Simulation summary

compound, space group, case, functional, remark, result
VSn3S5Se3, Pm, -, rVV10, without LO-TO splitting, top optical phonon 345 cm-1
HfVGa intermetallic, P4/nmm, -, DFT-r2SCAN, -, volume 16.7 Å³/atom
cubic copper nitride, -, "biaxial ε∥ = +1.6%, (110) plane", MS2, -, "energy relative to the unstrained cell 3.442 meV/atom; mean in-plane stress, positive in tension 2.693 GPa"
ordered YSc₀.₅In₀.₅N₂, I4/mmm, -, DFT-PBEsol, -, elastic constant C13 103.5 GPa; elastic constant C33 314.6 GPa; elastic constant C44 125.7 GPa; Poisson's ratio (Hill average) 0.224; longitudinal speed of sound in a polycrystal 7.340 km/s; transverse speed of sound in a polycrystal 4.378 km/s
potassium tin sulfide KSnS₃, P-1, -, DFT (LDA), -, energy of formation -0.78 eV/atom
SnHf3CGe3, P3m1, -, TPSS, -, density of states within about 0.2 eV of the Fermi level 0.188 states/eV per atom
AlBr₂I, P-1, at 2 GPa, r2SCAN+D3(BJ), without LO-TO splitting, top optical phonon 456 cm-1
In₃PSb₂, P3m1, -, rev-vdW-DF2, -, density of states within about 0.2 eV of the Fermi level 0.067 states/eV per atom